Within PBEsol+DMFT, FeAu8 intermetallic in #139 is found to have a largest paramagnetic-state d-shell local moment at long times of 2.766 μ_B and a largest instantaneous d-shell magnetic moment of 2.847 μ_B.